Simulation summary

Task: estimate the PBEsol result for K$_{3}$In$_{2}$I$_{5}$ [I4/mmm].
Answer: elastic stiffness constant C$_{13}$ 3.72 GPa, elastic stiffness constant C$_{33}$ 35.87 GPa, elastic stiffness constant C$_{44}$ 2.68 GPa, Poisson's ratio (Voigt–Reuss–Hill average) 0.312, longitudinal wave speed c$_{L}$ in a polycrystal 2.406 km s⁻¹ and v$_{t}$ (polycrystal) 1.258 km s⁻¹

Q: What does HSE06 give for LuZr$_{3}$ [P$\bar{6}$m2]?
A: The elastic stiffness constant C$_{13}$ is 44.23 GPa, the elastic stiffness constant C$_{33}$ is 140.5 GPa, the elastic stiffness constant C$_{44}$ is 46.40 GPa, the Poisson's ratio (Voigt–Reuss–Hill average) is 0.242, the longitudinal wave speed c$_{L}$ in a polycrystal is 4.415 km s⁻¹ and the v$_{t}$ (polycrystal) is 2.575 km s⁻¹.

Task: estimate the PBEsol result for W2Al [I4/mmm].
Answer: elastic stiffness constant C$_{13}$ 161.2 GPa, elastic stiffness constant C$_{33}$ 330.6 GPa, elastic stiffness constant C$_{44}$ 100.8 GPa, Poisson's ratio (Voigt–Reuss–Hill average) 0.301, longitudinal wave speed c$_{L}$ in a polycrystal 5.068 km s⁻¹ and v$_{t}$ (polycrystal) 2.704 km s⁻¹

Task: estimate the PBEsol result for Ba$_{2}$Au [P$\bar{3}$m1].
Answer: elastic stiffness constant C$_{13}$ 7.60 GPa, elastic stiffness constant C$_{33}$ 17.22 GPa, elastic stiffness constant C$_{44}$ 4.69 GPa, Poisson's ratio (Voigt–Reuss–Hill average) 0.298, longitudinal wave speed c$_{L}$ in a polycrystal 1.969 km s⁻¹ and v$_{t}$ (polycrystal) 1.056 km s⁻¹

Task: estimate the PBEsol result for Na$_{4}$BaP$_{2}$ [R$\bar{3}$m].
Answer: elastic stiffness constant C$_{13}$ 14.81 GPa, elastic stiffness constant C$_{33}$ 48.35 GPa, elastic stiffness constant C$_{44}$ 16.87 GPa, Poisson's ratio (Voigt–Reuss–Hill average) 0.244, longitudinal wave speed c$_{L}$ in a polycrystal 4.496 km s⁻¹ and v$_{t}$ (polycrystal) 2.615 km s⁻¹

Q: What does PBEsol give for HfTiMnAu [P4mm]?
A: The elastic stiffness constant C$_{13}$ is 145.2 GPa, the elastic stiffness constant C$_{33}$ is 227.5 GPa, the elastic stiffness constant C$_{44}$ is 39.35 GPa, the Poisson's ratio (Voigt–Reuss–Hill average) is 0.378, the longitudinal wave speed c$_{L}$ in a polycrystal is 4.282 km s⁻¹ and the v$_{t}$ (polycrystal) is 1.899 km s⁻¹.

Q: What does HSE06+D3(BJ) give for In$_{4}$Se$_{3}$S [R3m]?
A: The elastic stiffness constant C$_{13}$ is 15.81 GPa, the elastic stiffness constant C$_{33}$ is 44.34 GPa, the elastic stiffness constant C$_{44}$ is 13.61 GPa and the Poisson's ratio (Voigt–Reuss–Hill average) is 0.263.

Task: estimate the WC result for Na2LiInI4 [I4/mmm].
Answer: elastic stiffness constant C$_{13}$ 6.93 GPa, elastic stiffness constant C$_{33}$ 44.30 GPa, elastic stiffness constant C$_{44}$ 5.35 GPa, Poisson's ratio (Voigt–Reuss–Hill average) 0.298, longitudinal wave speed c$_{L}$ in a polycrystal 2.695 km s⁻¹ and v$_{t}$ (polycrystal) 1.446 km s⁻¹

Task: estimate the PBEsol result for Ca2SeH2 [I4/mmm].
Answer: elastic stiffness constant C$_{13}$ 24.64 GPa, elastic stiffness constant C$_{33}$ 89.56 GPa, elastic stiffness constant C$_{44}$ 21.66 GPa, Poisson's ratio (Voigt–Reuss–Hill average) 0.259, longitudinal wave speed c$_{L}$ in a polycrystal 5.290 km s⁻¹ and v$_{t}$ (polycrystal) 3.015 km s⁻¹

Q: What does HSE06 give for La$_{2}$AlCd [P4/mmm]?
A: The elastic stiffness constant C$_{13}$ is 41.61 GPa, the elastic stiffness constant C$_{33}$ is 69.38 GPa, the elastic stiffness constant C$_{44}$ is 42.29 GPa, the Poisson's ratio (Voigt–Reuss–Hill average) is 0.262, the longitudinal wave speed c$_{L}$ in a polycrystal is 3.768 km s⁻¹ and the v$_{t}$ (polycrystal) is 2.139 km s⁻¹.

Q: What does PBEsol give for Sr$_{2}$PdH$_{4}$ [I4/mmm]?
A: The elastic stiffness constant C$_{13}$ is 24.16 GPa, the elastic stiffness constant C$_{33}$ is 77.34 GPa, the elastic stiffness constant C$_{44}$ is 16.87 GPa, the Poisson's ratio (Voigt–Reuss–Hill average) is 0.270, the longitudinal wave speed c$_{L}$ in a polycrystal is 3.925 km s⁻¹ and the v$_{t}$ (polycrystal) is 2.205 km s⁻¹.

Q: What does HSE06+D3(BJ) give for Hf$_{3}$S$_{5}$Se [R3]?
A: The elastic stiffness constant C$_{13}$ is 11.00 GPa, the elastic stiffness constant C$_{33}$ is 54.34 GPa, the elastic stiffness constant C$_{44}$ is 15.60 GPa and the Poisson's ratio (Voigt–Reuss–Hill average) is 0.209.

Q: What does vdW-DF-cx give for KBrCl2 [R-3m]?
A: The elastic stiffness constant C$_{13}$ is 6.11 GPa, the elastic stiffness constant C$_{33}$ is 35.32 GPa, the elastic stiffness constant C$_{44}$ is 7.09 GPa, the Poisson's ratio (Voigt–Reuss–Hill average) is 0.321, the longitudinal wave speed c$_{L}$ in a polycrystal is 2.802 km s⁻¹ and the v$_{t}$ (polycrystal) is 1.440 km s⁻¹.

Task: estimate the PBEsol result for Fe$_{3}$CoPd$_{2}$ [P4/mmm].
Answer: elastic stiffness constant C$_{13}$ 172.5 GPa, elastic stiffness constant C$_{33}$ 277.7 GPa, elastic stiffness constant C$_{44}$ 113.1 GPa, largest single-site spin moment (m$_{max}$) 2.972 μ_B, Poisson's ratio (Voigt–Reuss–Hill average) 0.316 and longitudinal wave speed c$_{L}$ in a polycrystal 5.649 km s⁻¹

Q: What does PBEsol give for WC-type molybdenum mononitride?
A: The elastic stiffness constant C$_{13}$ is 240.6 GPa, the elastic stiffness constant C$_{33}$ is 782.0 GPa, the elastic stiffness constant C$_{44}$ is 133.6 GPa, the Poisson's ratio (Voigt–Reuss–Hill average) is 0.289, the longitudinal wave speed c$_{L}$ in a polycrystal is 8.252 km s⁻¹ and the v$_{t}$ (polycrystal) is 4.497 km s⁻¹.

Task: estimate the PBEsol result for hexagonal sodium phosphide.
Answer: elastic stiffness constant C$_{13}$ 6.84 GPa, elastic stiffness constant C$_{33}$ 61.84 GPa, elastic stiffness constant C$_{44}$ 11.25 GPa, Poisson's ratio (Voigt–Reuss–Hill average) 0.253, longitudinal wave speed c$_{L}$ in a polycrystal 5.079 km s⁻¹ and v$_{t}$ (polycrystal) 2.920 km s⁻¹